Calculations on a sheet of Sn$_3$S$_2$Te$_3$Se with DFT-PBEsol (remark: doubtful: the cell and its end members may not have kept one structure) yield a ΔE$_{mix}$ vs. isostructural 2D Sn$_3$S$_2$Se$_4$ and 2D Sn$_3$S$_2$Te$_4$ of -4.541 meV atom⁻¹.